DFT results

formula & symmetry & method & result \\
\hline
monoclinic Pd$_{12}$Pt$_{5}$Ag & C2/m & r²SCAN & resistivity times mean free path along worst axis 11.4 ×10⁻¹⁶ Ω m²; spin polarisation of current 20 % \\
monoclinic YbSnBr$_{4}$ & P2/m & r2SCAN + SOC & valence spin splitting 0.00 meV; valence spin splitting coefficient α 0.00 eV Å; conduction spin splitting 0.00 meV; conduction spin splitting coefficient α 0.00 eV Å \\
monoclinic Y$_{4}$MgSe$_{7}$ & Cm & r2SCAN+rVV10 & elastic constant (C46) 0.1 GPa \\
rhombohedral Ti$_{3}$V$_{3}$Sn$_{2}$ & R32 & r²SCAN & states at the Fermi level per eV per atom of its element (Ti 3d) 1.09; states at the Fermi level per eV per atom of its element (V 3d) 0.91; states at the Fermi level per eV per atom of its element (Sn 5s) 0.011; states at the Fermi level per eV per atom of its element (Sn 5p) 0.14 \\
monoclinic NaYSi$_{2}$O$_{6}$ & P2$_{1}$/c & r2SCAN shifted to the HSE06 gap & onset of direct absorption at 1 per μm 7.01 eV; calculated onset above band gap 0.46 eV; onset of direct absorption at 10 per μm 8.17 eV; direct absorption at 589 nm 0.00 per μm; efficiency of an ideal solar cell 0.5 μm thick by direct absorption 0.0 % \\
Au2Al2Sn & P63/mmc & r²SCAN & plasma frequency 6.10 eV; rms Fermi velocity 10.7 ×10⁵ m/s; resistivity times mean free path 14.5 ×10⁻¹⁶ Ω m²; lowest plasma frequency 3.86 eV; highest plasma frequency 6.95 eV; resistivity times mean free path along best axis 11.0 ×10⁻¹⁶ Ω m² \\
tetragonal Ti$_{5}$RhSb$_{2}$ & I4/mcm & r²SCAN & states at the Fermi level 1.03 per eV per atom \\
trigonal Hf$_{2}$ZrTaFe$_{8}$ & P3m1 & r²SCAN & states at Fermi level with spin-orbit coupling 0.58 per eV per atom; cohesive energy with spin-orbit coupling 5.35 eV/atom \\
Cs2CaCuCl6 & I4/mmm & r2SCAN+rVV10 & formation energy -2.05 eV/atom \\
Ba4Zr3O10 & I4/mmm & r2SCAN + SOC & r2SCAN gap with the coupling 3.72 eV \\
PtRhSe4 & P2/m & r2SCAN+rVV10 & resistivity times mean free path along worst axis 33.5 ×10⁻¹⁶ Ω m² \\
orthorhombic Ca$_{4}$ZnGa$_{3}$ & Pmm2 & r²SCAN & shear modulus 22.9 GPa; Young's modulus 56.8 GPa; Poisson ratio 0.24; density 3.50 g/cm³; hydrostatic bulk modulus 32.7 GPa; universal anisotropy index 2.6 \\